Ir(CH₂CHCHCH₂)(ad) + O(ad) → Ir(ad) + CH₂CHCH(CH₂)O(ad) on Ir(100) | rev-vdW-DF2 (remark: this method missed its lab check; the saddle is only one stage's, and another may be higher; DFT didn't follow the whole path) | activation barrier from the separately adsorbed reactants 1.75 eV
reaction TiCl₂* + H* → TiCl* + HCl* on the Si/Ti-terminated Ti₅Si₃(0001) surface | rev-vdW-DF2 (remark: this method missed its lab check; the program warned about an electronic state; the path's real top is probably higher; probably too high; only an estimate, as no saddle converged) | activation barrier from the separately adsorbed reactants 3.67 eV